## 4H-SiC, complex of a Mg atom occupying a Si lattice site and a B atom occupying a C lattice site, 4H polytype, charge -2, spin 1/2, on the quasi-cubic site of C and the quasi-cubic site of Si, about C3v symmetry, nucleus: C with 4 Si at 1.89 to 1.91 Å, 5.23 Å from the atom with the most spin
DD-PBE0 on HSE06 geometries results
¹³C isotropic hyperfine parameter a_iso: 8.60 MHz
dipolar part of the ¹³C hyperfine interaction, (A∥ − A_iso)/2: 0.16 MHz
Voronoi spin population of the atom: 0.002 electrons